Q: What does PBE+D3(BJ) give for Bi2Te2Se (R-3m)?
A: The volume per atom is 32 Å^3/atom.